Q: What does r2SCAN meta-GGA give for a neutral N self-interstitial in Ti6CN [P-31c] (48-atom cell, from the pure elements)?
A: The defect formation energy is -4.11 eV.

Task: estimate the DFT (PBEsol) result for a neutral Ge self-interstitial in AuCu2GeTe4 [I-42m] (32-atom cell, from the pure elements).
Answer: defect formation energy 0.48 eV

Task: estimate the r2SCAN meta-GGA result for a neutral missing Rh atom in Mg4Rh2Ag3 intermetallic [P-3m1] (36-atom cell, from the pure elements).
Answer: defect formation energy 1.09 eV

Task: estimate the MACE-MPA-0 (machine-learned potential) result for a neutral missing Nb atom (site 2 of 3) in Zr2Nb5C3 (zirconium niobium carbide) [R-3m] (40-atom cell, from the pure elements).
Answer: defect formation energy 3.62 eV

Task: estimate the PET-OMat-S (machine-learned potential) result for a neutral missing Ba atom in BaPd4B (barium palladium boride) [Pnma] (24-atom cell, from the pure elements).
Answer: defect formation energy 3.07 eV

Q: What does HSE06 hybrid DFT give for a neutral Te vacancy (site 3 of 4) in MgCd7Te8 [Fmm2] (32-atom cell, from the pure elements)?
A: The defect formation energy is 2.97 eV.

Task: estimate the PET-MAD-S 1.6 (machine-learned potential) result for a neutral missing W atom (site 1 of 3) in ordered W0.75Mo0.25 [I4/mmm] (32-atom cell, W-rich).
Answer: defect formation energy 3.13 eV

Task: estimate the HSE06+D3(BJ) result for a neutral missing Se atom (site 3 of 5) in HfSn3S3Se5 [P3m1] (36-atom cell, from the pure elements) (remark: doubtful: it includes the strain energy of another functional's geometry).
Answer: defect formation energy 1.65 eV

Q: What does rVV10 give for a neutral missing Cl atom in Hg3As2Cl2 [P-1] (35-atom cell, from the pure elements)?
A: The defect formation energy is 2.45 eV.

Task: estimate the rev-vdW-DF2 result for a neutral Hf vacancy in HfGe2 [Cmcm] (30-atom cell, Hf-rich) (remark: doubtful: it includes the strain energy of another functional's geometry).
Answer: defect formation energy 2.11 eV

Q: What does r2SCAN meta-GGA give for a neutral O vacancy (5-fold site) in Ba2CuWO6 [I4/mmm] (30-atom cell, from the pure elements)?
A: The defect formation energy is 3.86 eV.

Q: What does optB86b-vdW give for a neutral Pd-on-Te antisite in Pd7Te (palladium telluride) [Fm-3m] (32-atom cell, Te-rich) (remark: doubtful: it includes the strain energy of another functional's geometry)?
A: The defect formation energy is 0.80 eV.

Q: What does r2SCAN meta-GGA give for a neutral missing Mn atom in Ag2MnGeS4 [I-4] (32-atom cell, from the pure elements)?
A: The defect formation energy is 3.68 eV.

Task: estimate the DFT (PBEsol) result for a neutral Hg self-interstitial in Cd5Hg3Se6Te2 [P1] (32-atom cell, from the pure elements).
Answer: defect formation energy 1.56 eV

Q: What does DFT (PBEsol) give for a neutral missing Mg atom in Mg2WRh3 intermetallic [P4/mmm] (24-atom cell, from the pure elements)?
A: The defect formation energy is 2.80 eV.

Task: estimate the r2SCAN meta-GGA result for a neutral missing Bi atom in CaBi intermetallic [P4/mmm] (32-atom cell, Bi-rich) (remark: doubtful).
Answer: defect formation energy 0.86 eV